Computed values

(-111)-oriented monoclinic HfO2 after surface hydroxylation (2.3 × 10¹⁴ terminal and 2.3 × 10¹⁴ bridging OH groups/cm²), C atom (in C6H14O2Ti; bonded to H, O and 2 C; C-O 1.42 Å, C-C 1.52 Å) of the adsorbed product of the step O-H* + O-Ti(OiPr)3* → (O)2Ti(OiPr)2* + iPrOH (earlier: Ti(OiPr)4 binds at O-H and loses OiPr as iPrOH), coverage 0.76 per nm² / r²SCAN ΔSCF on r²SCAN+rVV10 geometries (remark: not checked against measurements; the product may have lower forms) / core-level C 1s binding-energy shift (relative to C bonded to H, O and 2 C in gaseous Ti(OiPr)4) -0.10 eV / initial-state part of the C 1s shift (relative to C bonded to H, O and 2 C in gaseous Ti(OiPr)4) 0.71 eV / final-state (screening) part of the C 1s shift (relative to C bonded to H, O and 2 C in gaseous Ti(OiPr)4) -0.81 eV
bare Ru(0001) surface, C atom (bonded to H, 2 C and Mo; C-C 1.47 to 1.48 Å, C-Mo 2.23 Å) of intact adsorbed Mo(C6H6)2, coverage 0.99 per nm² / RPBE ΔSCF on r²SCAN+rVV10 geometries (remark: not checked against measurements; partly dissociated, with a bond stretched by over 18%; at best metastable, as a reacted form is lower) / core-level C 1s binding-energy shift (relative to C bonded to H, 2 C and Mo in gaseous Mo(C6H6)2, after adding the adsorbate-free surface's work function) -1.30 eV
clean β-Si3N4(0001) surface, C atom (in C8H12Pt; bonded to 3 C) of reacted Pt(MeCp)Me3 (split into C9H15Pt (on N and Si) and H (on N)), coverage 0.67 per nm² / HSE06 ΔSCF on r²SCAN+rVV10 geometries (remark: not checked against measurements; the surface is metastable, as it has a lower form; other products may be lower; less sure, as electrons probably drifted into a level that the hole pulls down) / core-level C 1s binding-energy shift (relative to C bonded to 3 C and Pt in gaseous Pt(MeCp)Me3) 0.07 eV
dried amorphous SiO2 surface with strained, exposed Si and a free OH density of 1.4 nm⁻², C atom (bonded to 3 H and C; 3.8 Å above the adsorbate-free surface's top heavy atom; one of 2 alike) of intact adsorbed SiH2(NEt2)2, coverage 0.69 per nm² / PBEsol ΔSCF on r²SCAN+rVV10 geometries (remark: not checked against measurements; one small patch, and a learned potential made the glass; the surface is metastable, as it has a lower form; at best metastable, as a reacted form is lower) / shift in C 1s core-electron binding energy from that of C bonded to 3 H and C in gas-phase SiH2(NEt2)2 1.01 eV